Calculated properties

Ti2Co2Cu2GaAl (space group P-4m2), neutral point defect Va_Ti (site 1 of 2), 32 atoms/cell by r²SCAN => electronic DOS in a window of about ±0.4 eV centered on the Fermi energy 0.715 states/eV per atom
Zn12In (space group I4/mmm), point defect Ga_Zn (site 3 of 3), with 8.33% gallium by GGA-PBEsol => electronic DOS in a window of about ±0.4 eV centered on the Fermi energy 0.309 states/eV per atom
Cu2In (space group Fd-3m), point defect Cd_In, substituted fraction x = 1/8 by r2SCAN+SOC (remark: doubtful) => electronic DOS in a window of about ±0.4 eV centered on the Fermi energy 0.322 states/eV per atom
Ti2ZnN (space group P63/mmc), point defect Mg_Ti, substituted fraction x = 1/16 by GGA-PBEsol => electronic DOS in a window of about ±0.4 eV centered on the Fermi energy 0.548 states/eV per atom
Fe2MnSnN (space group P4/mmm) by GGA-PBEsol (remark: doubtful: the cells may be in different spin or electronic states, so their differences needn't come from the stated change) => electronic DOS in a window of about ±0.4 eV centered on the Fermi energy 0.928 states/eV per atom, spin polarisation of the electronic states near the Fermi level -30.00 %
MgScTiS4 (space group Imma), point defect Sn_Ti, substituted fraction x = 1/4 by vdW-DF2 => electronic DOS in a window of about ±0.4 eV centered on the Fermi energy 0.345 states/eV per atom, spin polarisation of the electronic states near the Fermi level 60.56 %, net magnetic moment of the simulation cell (spin only) 2.32 Bohr magnetons, maximum local spin moment 0.879 Bohr magnetons
Hf2Ta5NbC6 (space group R3m), middle pair by HSE06 => electronic DOS in a window of about ±0.4 eV centered on the Fermi energy 0.326 states/eV per atom
GeSi3C3Sn (space group P3m1), neutral point defect Va_Sn (site 1 of 2), 48 atoms/cell by HSE06 => electronic DOS in a window of about ±0.4 eV centered on the Fermi energy 0.121 states/eV per atom
Ta6Zn7 (space group R-3m), point defect Al_Zn (6-fold site), with 14.3% aluminum by MVS => electronic DOS in a window of about ±0.4 eV centered on the Fermi energy 0.382 states/eV per atom
Ca2RuPt3Si4 (space group P-4m2) by AM05 => electronic DOS in a window of about ±0.4 eV centered on the Fermi energy 0.383 states/eV per atom
Ba2Pd6BSb (space group C2/m), neutral B-on-Pd antisite, 30-atom cell by r2SCAN+SOC => electronic DOS in a window of about ±0.4 eV centered on the Fermi energy 0.439 states/eV per atom
Ba2Zn4In3Sn (space group C222), point defect Ga_Zn (site 2 of 3), substituted fraction x = 1/12 by GGA-PBEsol => electronic DOS in a window of about ±0.4 eV centered on the Fermi energy 0.388 states/eV per atom